Computed values

Calculations on the reaction O-Ni(acac)* + NH3 → O-Ni(NH2)* + Hacac (co-reactant's ligand exchange; following O-H* + Ni(acac)2 → O-Ni(acac)* + Hacac; the grafted Ni is bonded to one O and one OH of the surface) on α-cristobalite SiO2(101) with 4.9 single silanols per nm² (1.63 nm² cell) with r2SCAN+rVV10 yield a zero-point correction to the adsorption energy before reaction of 0.16 eV.
Calculations on the etch step (*N)2(*NH)Ge(NH2) + HCl(g) → (*N)2(*NH)GeCl + NH3(g) (HCl replacing NH2; Ge in place of the reacting Si atom) on β-Si3N4(0001) with 6.0 NH2 and 6.0 NH per nm² (1.50 nm² cell) with r2SCAN+rVV10 (remark: a proton is already shared or passed in the adsorbed state) yield a zero-point correction to the adsorption energy before reaction of 0.17 eV.